DFT results

Sr₃Ir₂O₉ in C2, no. 5 / r²SCAN / net magnetic moment 0.00 μB/atom
BaHgTe₂ in C2/m, no. 12 / HSE06 / calculated band gap 1.86 eV